DFT results

Compound; Space group; System; Theory; Remark; Result
BaGa2Ge2; I4/mmm; (100) surface plane, 8.9 Å film; r²SCAN; -; "mean distance to the nearest neighbour 2.714 Å; distance between the film's outermost nuclei 6.833 Å; shortest distance between two atoms 2.490 Å"
Sr4IrO6; R-3c; Pb substituting for Ir, 1 in 4; PET-OMat-S (machine-learned potential); -; substitution energy 0.07 eV
In5GaSb6; C2; -; HISS+SOC; -; mean electron effective mass 0.02 electron masses
SrH4N2; I4_1/amd; (110) surface plane, 7.7 Å film; HSE; -; calculated smallest direct gap 3.756 eV
Hf4NiSi; P4/mcc; Cu(Ni), 1 in 4; r²SCAN; -; density of states within about 0.4 eV of the Fermi level 0.898 states/eV per atom
NiAu4; I4/m; (110) surface plane, 4.5 Å film; PBEsol+DMFT; -; "largest lasting moment of a d shell in the paramagnet 0.713 μB; largest instantaneous moment of a d shell 1.031 μB; mass enhancement of the quasiparticles 2.965"
RuPt2Ni2Al5; P4mm; (110) surface plane, 8.5 Å film; r2SCAN+rVV10; -; work function 4.90 eV
RhPt2Sn4; R-3m; (10-11) surface, 10.9 Å film; r2SCAN+SOC; doubtful: it includes the strain energy of another functional's geometry; surface energy 0.90 J/m²
Cd3Zn3Se2Te4; P3m1; Ga substituting for Cd (site 1 of 3), 1 in 12; GGA-PBEsol; -; substitution energy 0.63 eV
GaPSe4; P-1; -; rVV10; -; "lattice constant a 6.170 Å; lattice constant b 6.334 Å; lattice constant c 10.36 Å"
CoCu; R-3m; (11-20) surface plane, 7.4 Å film; r²SCAN; -; "mean distance to the nearest neighbour 2.384 Å; distance between the film's outermost nuclei 6.157 Å; shortest distance between two atoms 2.320 Å"
Hf2TaMoSi2; Pmc2_1; neutral V(Ta), 24-atom cell, from the pure elements; PET-OMAD-S (machine-learned potential); -; formation energy 2.99 eV
Pb2SeTe; I41/amd; neutral Pb vacancy, 32-atom cell; DD-RSH-CAM; -; "net spin moment of the cell 0.000 μB; largest spin moment on one atom 0.178 μB"
Heusler ScCu2Ga; Fm-3m; W substituting for Sc, 1 in 8; HSE; -; substitution energy 3.07 eV
Ti3CrPt12; P4/mmm; neutral V(Ti) (site 1 of 2), 32-atom cell, from the pure elements; MS1; doubtful: it includes the strain energy of another functional's geometry; formation energy 4.30 eV
La4YLuO9; Cm; neutral O(i), 30-atom cell, from the pure elements; SevenNet-l3i5 (machine-learned potential); -; formation energy 0.54 eV
CsNaPbF6; P312; neutral H(i), 27-atom cell, from the pure elements; TM; doubtful: it includes the strain energy of another functional's geometry; formation energy -0.09 eV
Mg2SiO4; Cmc2_1; Cu(Mg) (4-fold site), 1 in 20; r2SCAN+D4; -; "net spin moment of the cell 1 μB; largest spin moment on one atom 0.662 μB"
MnC2O6; R-3; 2D sheet, 1 layer; HSE; -; electron affinity 5.66 eV
FeIr7; I4/mmm; Ru(Fe), 1 in 4; r²SCAN; doubtful; net spin moment of the cell 4.234 μB
NbRh5Si; P4/mmm; Au(Rh) (11-fold site), 1 in 20; MACE-MPA-0 (machine-learned potential); -; substitution energy 0.80 eV
TaRhCuNi3; R3m; -; r2SCAN+rVV10; -; volume 12.0 Å³ per atom
Ta5W4Ru; P4/mmm; -; HSE; -; density of states within about 0.4 eV of the Fermi level 0.463 states/eV per atom
ZnAl; P4/nmm; (100) surface plane, 4.2 Å film; HSE; doubtful; work function 4.08 eV